Simulation summary

Calculations on AuBaF6 (P-1, No. 2) with DFT (r2SCAN) yield a main component Vzz of the EFG tensor at Ba of -9.46 ×10²¹ V/m², a Ba-site field-gradient asymmetry parameter of 0.39, an absolute value of eQV_zz/h at the barium nucleus of 54.0 MHz and a maximum barium nuclear quadrupole resonance (NQR) frequency of 27.7 MHz.